Gd$_3$As$_2$Te (P$\bar{3}$m1, no. 164)
functional: r2SCAN meta-GGA
atomic volume: 27.0 A^3/atom

La2CuAu2 (C2/m)
functional: r2SCAN meta-GGA
atomic volume: 24.7 A^3/atom

dysprosium hafnium boride DyHfB$_4$ (P6/mmm, no. 191)
functional: r2SCAN meta-GGA
atomic volume: 10.9 A^3/atom

tin iridium telluride SnIrTe (P2$_1$/c, no. 14)
functional: r2SCAN+rVV10
atomic volume: 22.5 A^3/atom